DFT results

Calculations on CuCrSe₂ (R3m, no. 160) (element: Cu) with r2SCAN meta-GGA yield a calculated band gap after complete Cu removal of 0.00 eV.
Calculations on NaCuCr₂Se₄ (R3m, no. 160) (element: Cu) with r²SCAN+rVV10 yield a calculated band gap after complete Cu removal of 0.00 eV.